Relaxed structures from a DFT study of the reaction N2H4* → 2 NH2* on Rh(211) precovered with 1.7 hfac per nm²

They can include metastable forms and reference structures, such as a clean host or a free molecule. Learned potentials proposed many of the starting structures, and made any amorphous part.

A slab (C15F18H3O6Rh120), relaxed in rev-vdW-DF2 with the first 60 atoms held:
162
Lattice="13.4753 0 0 -2.6951 13.2031 0 0 0 27.5" pbc="T T F"
Rh 6.738 0 6
Rh -0.27 1.32 6
Rh 6.199 2.641 6
Rh -0.808 3.961 6
Rh 5.66 5.281 6
Rh -1.347 6.601 6
Rh 5.121 7.922 6
Rh -1.887 9.242 6
Rh 4.582 10.562 6
Rh -2.426 11.883 6
Rh 2.156 0.44 6.778
Rh 8.624 1.76 6.778
Rh 1.617 3.081 6.778
Rh 8.085 4.401 6.778
Rh 1.078 5.721 6.778
Rh 7.546 7.042 6.778
Rh 0.539 8.362 6.778
Rh 7.007 9.682 6.778
Rh 0 11.002 6.778
Rh 6.468 12.323 6.778
Rh 11.05 0.88 7.556
Rh 4.043 2.2 7.556
Rh 10.511 3.521 7.556
Rh 3.504 4.841 7.556
Rh 9.972 6.161 7.556
Rh 2.965 7.482 7.556
Rh 9.433 8.802 7.556
Rh 2.426 10.122 7.556
Rh 8.894 11.443 7.556
Rh 1.887 12.763 7.556
Rh 0 0 8.334
Rh 6.468 1.32 8.334
Rh -0.539 2.641 8.334
Rh 5.929 3.961 8.334
Rh -1.078 5.281 8.334
Rh 5.39 6.601 8.334
Rh -1.617 7.922 8.334
Rh 4.851 9.242 8.334
Rh -2.156 10.562 8.334
Rh 4.312 11.883 8.334
Rh 8.894 0.44 9.112
Rh 1.887 1.76 9.112
Rh 8.355 3.081 9.112
Rh 1.347 4.401 9.112
Rh 7.816 5.721 9.112
Rh 0.808 7.042 9.112
Rh 7.277 8.362 9.112
Rh 0.27 9.682 9.112
Rh 6.738 11.002 9.112
Rh -0.269 12.323 9.112
Rh 4.312 0.88 9.89
Rh 10.78 2.2 9.89
Rh 3.773 3.521 9.89
Rh 10.241 4.841 9.89
Rh 3.234 6.161 9.89
Rh 9.702 7.482 9.89
Rh 2.695 8.802 9.89
Rh 9.163 10.122 9.89
Rh 2.156 11.443 9.89
Rh 8.624 12.763 9.89
Rh 13.186 1.318 10.65
Rh 6.179 2.637 10.65
Rh 5.106 7.915 10.647
Rh 12.641 3.959 10.655
Rh 5.642 5.271 10.655
Rh 12.108 6.596 10.652
Rh 11.56 9.238 10.652
Rh 4.564 10.557 10.652
Rh 11.028 11.88 10.651
Rh 4.018 13.198 10.652
Rh 2.138 0.434 11.388
Rh 8.598 1.756 11.395
Rh 1.587 3.08 11.4
Rh 8.063 4.399 11.422
Rh 1.055 5.718 11.391
Rh 7.521 7.027 11.422
Rh 0.508 8.357 11.401
Rh 6.993 9.675 11.394
Rh -0.027 10.993 11.397
Rh 6.445 12.313 11.395
Rh 11.052 0.882 12.184
Rh 4.044 2.2 12.184
Rh 10.521 3.518 12.229
Rh 3.505 4.866 12.211
Rh 9.966 6.155 12.196
Rh 2.966 7.489 12.179
Rh 9.428 8.816 12.233
Rh 2.429 10.115 12.204
Rh 8.897 11.449 12.211
Rh 1.891 12.733 12.213
Rh 0.014 0.014 13.011
Rh 6.463 1.311 13.028
Rh -0.535 2.651 13.018
Rh 5.937 3.954 13.022
Rh -1.065 5.283 13.023
Rh 5.387 6.6 13.011
Rh -1.614 7.928 13.016
Rh 4.857 9.233 13.009
Rh -2.157 10.584 13.018
Rh 4.321 11.873 13.028
Rh 8.856 0.426 13.681
Rh 1.877 1.763 13.688
Rh 8.35 3.036 13.684
Rh 1.359 4.412 13.701
Rh 0.776 7.024 13.681
Rh 7.269 8.367 13.691
Rh 0.226 9.696 13.69
Rh 6.703 10.982 13.686
Rh -0.282 12.33 13.691
Rh 7.793 5.72 13.766
Rh 4.257 0.889 14.417
Rh 3.737 3.49 14.421
Rh 10.733 2.154 14.47
Rh 10.217 4.827 14.497
Rh 3.198 6.158 14.489
Rh 9.696 7.485 14.452
Rh 2.632 8.773 14.457
Rh 9.132 10.13 14.459
Rh 2.133 11.449 14.464
Rh 8.571 12.755 14.48
O 7.344 5.422 15.847
O 3.609 6.877 16.321
C 3.403 8.191 16.333
C 11.697 0.45 16.363
F 0.468 1.261 16.407
O 11.269 1.709 16.36
C 10.353 5.848 16.435
O 9.873 7.078 16.399
C 9.533 4.646 16.542
C 8.092 4.665 16.51
F -0.887 6.691 16.52
F 5.772 8.43 16.51
C 2.017 8.661 16.529
O 8.918 10.32 16.519
O 1.918 11.091 16.504
C 8.018 12.566 16.523
F 4.604 10.272 16.613
F -2.501 12.312 16.7
H 1.344 7.838 16.793
H 7.032 12.957 16.804
C 13.12 0.324 16.927
F 12.325 4.557 16.938
C 4.599 8.954 16.926
C 1.53 9.957 16.903
H 9.986 3.799 17.068
C 11.753 5.773 17.07
F -0.825 9.742 17.051
C 8.296 11.247 17.077
F 7.845 2.378 17.161
F 6.055 3.632 17.238
C 7.381 3.63 17.422
C 0.278 9.974 17.817
F 13.092 0.514 18.268
F 4.567 8.86 18.278
F 11.672 6.048 18.393
F 0.128 11.159 18.421
C 7.769 10.94 18.501
F 7.637 3.899 18.722
F 7.723 9.627 18.743
F 6.528 11.455 18.669
F 0.333 9.011 18.761
F 8.587 11.521 19.409
